Simulation summary

When Ba2RhZnN (barium rhodium zinc nitride) [P2_1/m] is calculated with r2SCAN+rVV10, the mean Bader charge (Ba) is 1.26 e, the mean Bader charge (Rh) is -0.67 e, the mean Bader charge (Zn) is -0.38 e and the mean Bader charge (N) is -1.47 e.

When Ba2Pt [R-3m] is calculated with r2SCAN+rVV10, the mean Bader charge (Ba) is 0.88 e and the mean Bader charge (Pt) is -1.75 e.

We ran r2SCAN on intermetallic Ca2NiAg [Amm2] and found that its mean Bader charge (Ca) is 1.32 e, its mean Bader charge (Ni) is -1.29 e and its mean Bader charge (Ag) is -1.34 e.

When Co4Si5 (cobalt silicide) [P2_1/m] is calculated with r2SCAN, the mean Bader charge (Co) is -0.64 e and the mean Bader charge (Si) is 0.51 e.

When C14H11NO2 [P-1] is calculated with r2SCAN+rVV10, the mean Bader charge (C) is 0.20 e, the mean Bader charge (H) is 0.07 e, the mean Bader charge (O) is -1.17 e and the mean Bader charge (N) is -1.28 e.

When Sc6Sn2Si (scandium tin silicide) [P-62m] is calculated with r2SCAN, the mean Bader charge (Sc) is 1.29 e, the mean Bader charge (Sn) is -2.43 e and the mean Bader charge (Si) is -2.88 e.

We ran r2SCAN on La6GaSi2 (lanthanum gallium silicide) [Immm] and found that its mean Bader charge (La) is 0.84 e, its mean Bader charge (Ga) is -1.91 e and its mean Bader charge (Si) is -1.56 e.

We ran r2SCAN+rVV10 on HfGeTe4 [Cmc2_1] and found that its mean Bader charge (Hf) is 1.74 e, its mean Bader charge (Ge) is 0.21 e and its mean Bader charge (Te) is -0.49 e.

When Na4ScNp3S8 (sodium scandium neptunium sulfide) [R-3m] is calculated with r2SCAN, the mean Bader charge (Na) is 0.87 e, the mean Bader charge (Sc) is 1.88 e, the mean Bader charge (Np) is 1.87 e and the mean Bader charge (S) is -1.37 e.

When HoAgS2 [P41212] is calculated with r2SCAN, the mean Bader charge (Ag) is 0.40 e, the mean Bader charge (Ho) is 1.99 e and the mean Bader charge (S) is -1.20 e.

We ran r2SCAN on CaAgScS3 (calcium silver scandium sulfide) [P2_1/m] and found that its mean Bader charge (Ag) is 0.21 e, its mean Bader charge (Ca) is 1.55 e, its mean Bader charge (Sc) is 1.87 e and its mean Bader charge (S) is -1.21 e.

We ran r2SCAN+rVV10 on TcBr3Cl [Cc] and found that its mean Bader charge (Tc) is 1.44 e, its mean Bader charge (Br) is -0.34 e and its mean Bader charge (Cl) is -0.42 e.

When intermetallic V2MoRh [Cmcm] is calculated with r2SCAN, the mean Bader charge (V) is 0.92 e, the mean Bader charge (Mo) is -0.50 e and the mean Bader charge (Rh) is -1.33 e.

When Sr2CaCu4O8 (strontium calcium copper oxide) [Cmmm] is calculated with r2SCAN, the mean Bader charge (Sr) is 1.62 e, the mean Bader charge (Ca) is 1.58 e, the mean Bader charge (Cu) is 1.16 e and the mean Bader charge (O) is -1.18 e.

When CaSiP2 [C2/c] is calculated with r2SCAN, the mean Bader charge (Ca) is 1.48 e, the mean Bader charge (Si) is 2.11 e and the mean Bader charge (P) is -1.79 e.

We ran r2SCAN on intermetallic SrPdAl5 [P4/mmm] and found that its mean Bader charge (Sr) is 1.05 e, its mean Bader charge (Pd) is -3.54 e and its mean Bader charge (Al) is 0.50 e.